{"compound": "TlCr2", "space_group": "I4/mmm", "system": "-1.5% biaxial strain parallel to (001)", "method": "GGA-PBEsol", "lattice constant a [Å]": 2.987, "lattice constant c [Å]": 9.802, "density [g/cm³]": 11.71, "mean distance to the nearest neighbour [Å]": 2.526, "shortest distance from Cr to its first shell of neighbours [Å]": 2.361, "longest distance from Cr to its first shell of neighbours [Å]": 2.361}
{"compound": "ordered Sn0.5Si0.5C", "space_group": "R3m", "method": "GGA-PBEsol", "lattice constant a [Å]": 3.322, "lattice constant c [Å]": 16.38, "density [g/cm³]": 5.434, "mean distance to the nearest neighbour [Å]": 1.950, "shortest distance from C to its first shell of neighbours [Å]": 1.850, "longest distance from C to its first shell of neighbours [Å]": 2.196}
{"compound": "AlGaNAs", "space_group": "Pm", "method": "GGA-PBEsol", "lattice constant a [Å]": 5.796, "lattice constant b [Å]": 3.557, "lattice constant c [Å]": 6.191, "density [g/cm³]": 4.831, "mean distance to the nearest neighbour [Å]": 2.061}
{"compound": "Sn5SbAs6", "space_group": "Cm", "system": "+0.5% biaxial strain in the (100) plane", "method": "GGA-PBE", "lattice constant a [Å]": 7.285, "lattice constant b [Å]": 12.11, "lattice constant c [Å]": 7.909, "density [g/cm³]": 6.124, "mean distance to the nearest neighbour [Å]": 2.708, "shortest distance from Sb to its first shell of neighbours [Å]": 2.689}
{"compound": "Zr2LaNaO6", "space_group": "I-42m", "method": "GGA-PBE", "lattice constant a [Å]": 5.735, "lattice constant c [Å]": 8.389, "density [g/cm³]": 5.301, "mean distance to the nearest neighbour [Å]": 2.195, "shortest distance from Na to its first shell of neighbours [Å]": 2.689, "longest distance from Na to its first shell of neighbours [Å]": 2.867}
{"compound": "Hf2BaSrO6", "space_group": "P4/mmm", "system": "-1% uniaxial deformation along [110]", "method": "DFT-LDA", "lattice constant a [Å]": 4.078, "lattice constant c [Å]": 8.189, "density [g/cm³]": 8.265, "mean distance to the nearest neighbour [Å]": 2.202, "shortest distance from Sr to its first shell of neighbours [Å]": 2.855, "longest distance from Sr to its first shell of neighbours [Å]": 2.904}
{"compound": "Sc2HfO5", "space_group": "Cmc21", "system": "-3.6% uniaxial strain along [100]", "method": "GGA-PBEsol", "lattice constant a [Å]": 3.790, "lattice constant b [Å]": 10.51, "lattice constant c [Å]": 10.50, "density [g/cm³]": 5.536, "mean distance to the nearest neighbour [Å]": 2.016, "shortest distance from O to its first shell of neighbours [Å]": 1.984}
{"compound": "ordered CdSe0.75Te0.25", "space_group": "P3m1", "system": "+3% uniaxial deformation along [0001]", "method": "r²SCAN", "lattice constant a [Å]": 4.375, "lattice constant c [Å]": 14.84, "density [g/cm³]": 5.496, "mean distance to the nearest neighbour [Å]": 2.696, "shortest distance from Se to its first shell of neighbours [Å]": 2.676, "longest distance from Se to its first shell of neighbours [Å]": 2.688}
{"compound": "CuAl2", "space_group": "I4/mmm", "method": "GGA-PBEsol", "lattice constant a [Å]": 2.762, "lattice constant c [Å]": 11.22, "density [g/cm³]": 4.556, "mean distance to the nearest neighbour [Å]": 2.607, "shortest distance from Al to its first shell of neighbours [Å]": 2.607, "longest distance from Al to its first shell of neighbours [Å]": 2.912, "observed": "a = 4.04, c = 5.8 Å (θ', tetragonal, precipitate in Al-Li alloys); CuAl2 (C16, I4/mcm): density 4.357 g/cm³"}
{"compound": "ordered Mg0.5Hg0.5S", "space_group": "R3m", "system": "-3% biaxial strain parallel to (0001)", "method": "r²SCAN", "lattice constant a [Å]": 3.984, "lattice constant c [Å]": 20.50, "density [g/cm³]": 5.109, "mean distance to the nearest neighbour [Å]": 2.457, "shortest distance from Hg to its first shell of neighbours [Å]": 2.527, "longest distance from Hg to its first shell of neighbours [Å]": 2.541}
{"compound": "NiPtSi2", "space_group": "Pmc21", "system": "-1% uniaxial deformation along [010]", "method": "GGA-PBE", "lattice constant a [Å]": 3.495, "lattice constant b [Å]": 5.796, "lattice constant c [Å]": 5.416, "density [g/cm³]": 9.382, "mean distance to the nearest neighbour [Å]": 2.334, "shortest distance from Pt to its first shell of neighbours [Å]": 2.396}
{"compound": "TiNbVN3", "space_group": "P3m1", "method": "GGA-PBE", "lattice constant a [Å]": 2.875, "lattice constant c [Å]": 8.222, "density [g/cm³]": 6.593, "mean distance to the nearest neighbour [Å]": 2.133}